Calculated properties

PBE run on L12 ZnPt3 (space group Pm-3m) finished: near-Fermi-level density of states (DOS, window half-width ≈ 0.4 eV) = 0.748 states/eV per atom
PBEsol run on intermetallic TiTa2NbAl12 (space group Pmmm), Zr at the Ta position, 1 of 4 replaced finished: near-Fermi-level density of states (DOS, window half-width ≈ 0.4 eV) = 0.279 states/eV per atom
r2SCAN+SOC run on tungsten molybdenum rhenium selenide (WMo2ReSe8) (space group Imm2), P at the Se position (site 3 of 4), 12.5% P-doped (remark: doubtful: the average over energy may be far from the value at the Fermi level itself, and can even change the other way) finished: near-Fermi-level density of states (DOS, window half-width ≈ 0.4 eV) = 0.335 states/eV per atom
PBE run on HfW5N6 (space group P-31m) finished: near-Fermi-level density of states (DOS, window half-width ≈ 0.4 eV) = 0.420 states/eV per atom
PBE run on rock-salt InSe (space group Fm-3m), Cd at the In position, 1 of 16 replaced finished: near-Fermi-level density of states (DOS, window half-width ≈ 0.4 eV) = 0.423 states/eV per atom
r2SCAN+rVV10 run on Sr3In (space group Fm-3m) finished: near-Fermi-level density of states (DOS, window half-width ≈ 0.4 eV) = 0.648 states/eV per atom
PBEsol run on tungsten molybdenum nitride (W4Mo3N7) (space group P-6m2), Nb at the Mo position (site 2 of 2), 11.1% Nb-doped finished: near-Fermi-level density of states (DOS, window half-width ≈ 0.4 eV) = 0.514 states/eV per atom
PBEsol run on Co3Ti3Ge2Si (space group P3), Al at the Ge position (next to 6 Co and 3 Ti), 1 of 6 replaced finished: near-Fermi-level density of states (DOS, window half-width ≈ 0.4 eV) = 0.731 states/eV per atom
PBE run on PdNiSi (space group P31m) finished: near-Fermi-level density of states (DOS, window half-width ≈ 0.4 eV) = 0.260 states/eV per atom
LDA run on intermetallic AgAl6 (space group C2/m) finished: near-Fermi-level density of states (DOS, window half-width ≈ 0.4 eV) = 0.381 states/eV per atom
GFN1-xTB (tight binding) run on ordered Ge0.125Si0.875 (space group R3), neutral Si-on-Ge antisite, cell size N_atoms = 32 finished: near-Fermi-level density of states (DOS, window half-width ≈ 0.4 eV) = 0.227 states/eV per atom
PBEsol run on intermetallic AuCu3Sn4 (space group Cmce), In at the Sn position (next to 1 Au and 5 Cu), 6.25% In-doped (remark: doubtful) finished: near-Fermi-level density of states (DOS, window half-width ≈ 0.4 eV) = 0.299 states/eV per atom
SCAN run on YCo3B2 (space group P6/mmm) finished: near-Fermi-level density of states (DOS, window half-width ≈ 0.4 eV) = 0.523 states/eV per atom
r2SCAN run on In3NAsSb (space group P3m1), Si substituting for As, 1 in 4 (remark: doubtful) finished: near-Fermi-level density of states (DOS, window half-width ≈ 0.4 eV) = 0.217 states/eV per atom
PBEsol run on intermetallic Nb2CrCo3 (space group P6_3/mmc), Zn at the Cr position, 25% Zn-doped finished: near-Fermi-level density of states (DOS, window half-width ≈ 0.4 eV) = 1.219 states/eV per atom
RPBE run on intermetallic NbAl12 (space group Im-3) finished: near-Fermi-level density of states (DOS, window half-width ≈ 0.4 eV) = 0.463 states/eV per atom
PBE run on θ-TaN (space group P-6m2), O substituting for N, 25% O finished: near-Fermi-level density of states (DOS, window half-width ≈ 0.4 eV) = 0.334 states/eV per atom
AM05 run on TaSTe (space group I-4m2), neutral Ta vacancy, cell size N_atoms = 24 finished: near-Fermi-level density of states (DOS, window half-width ≈ 0.4 eV) = 0.507 states/eV per atom
PBEsol run on vanadium molybdenum nitride (VMo3N4) (space group P-3m1), neutral N vacancy (next to 6 Mo), cell size N_atoms = 32 finished: near-Fermi-level density of states (DOS, window half-width ≈ 0.4 eV) = 0.437 states/eV per atom
PBE run on half-Heusler SnCuMg, neutral Cu vacancy, cell size N_atoms = 24 finished: near-Fermi-level density of states (DOS, window half-width ≈ 0.4 eV) = 0.355 states/eV per atom
PBEsol run on Ru3CoNi4 (space group P2/m), Rh substituting for Ni (next to 4 Ni and 8 Ru), 1 in 16 finished: near-Fermi-level density of states (DOS, window half-width ≈ 0.4 eV) = 1.422 states/eV per atom, spin polarization near E_F = -16.43 %, net magnetic moment of the simulation cell (spin only) = 12.09 Bohr magnetons, maximum atom-resolved spin moment = 1.751 Bohr magnetons
r2SCAN run on intermetallic La2CoIn8 (space group P4/mmm) finished: near-Fermi-level density of states (DOS, window half-width ≈ 0.4 eV) = 0.448 states/eV per atom
PBE run on barium platinum phosphide (BaPtP) (space group P2_13), K at the Ba position, 12.5% K-doped (remark: doubtful: the average over energy may be far from the value at the Fermi level itself, and can even change the other way) finished: near-Fermi-level density of states (DOS, window half-width ≈ 0.4 eV) = 0.399 states/eV per atom
r2SCAN run on intermetallic Lu2FeAl3 (space group R-3m), neutral Lu vacancy, cell size N_atoms = 24 finished: near-Fermi-level density of states (DOS, window half-width ≈ 0.4 eV) = 0.610 states/eV per atom, spin polarization near E_F = -8.54 %, maximum atom-resolved spin moment = 2.714 Bohr magnetons
vdW-DF-C09 run on Pd3Ir2PtGe3 (space group Pm) finished: near-Fermi-level density of states (DOS, window half-width ≈ 0.4 eV) = 0.523 states/eV per atom, ΔH_mix relative to PdPtGe (Pm) and PdIrGe (Pm) = -13.96 meV per atom
r2SCAN run on yttrium selenide (YSe) (space group I4/mmm), biaxially strained by -2.4% in the (001) plane finished: near-Fermi-level density of states (DOS, window half-width ≈ 0.4 eV) = 0.457 states/eV per atom
PBEsol run on nickel silicide (NiSi2) (space group Fm-3m), neutral Si vacancy, cell size N_atoms = 24 finished: near-Fermi-level density of states (DOS, window half-width ≈ 0.4 eV) = 0.275 states/eV per atom
PBE run on WC-type NbN finished: near-Fermi-level density of states (DOS, window half-width ≈ 0.4 eV) = 0.128 states/eV per atom
PBEsol run on Hf2ZrTiN4 (space group P2/m) finished: near-Fermi-level density of states (DOS, window half-width ≈ 0.4 eV) = 0.363 states/eV per atom, Hill shear modulus = 171.0 GPa, isotropic Young's modulus in the Voigt–Reuss–Hill (VRH) scheme = 425.7 GPa, Poisson's ratio ν_H in the Hill approximation = 0.244
TPSS run on B2 VMn, Ag at the vanadium position, 1 of 16 replaced finished: near-Fermi-level density of states (DOS, window half-width ≈ 0.4 eV) = 0.607 states/eV per atom
PBE+D3(BJ) run on Zr2WMoS8 (space group P3m1), neutral S vacancy (site 4 of 8), 36-atom cell (remark: doubtful: the average over energy may be far from the value at the Fermi level itself, and can even change the other way) finished: near-Fermi-level density of states (DOS, window half-width ≈ 0.4 eV) = 0.203 states/eV per atom
PBE run on nickel indium arsenide (Ni6InAs) (space group P4/mmm), neutral Ni vacancy (next to 4 As and 8 Ni), cell size N_atoms = 32 finished: near-Fermi-level density of states (DOS, window half-width ≈ 0.4 eV) = 0.772 states/eV per atom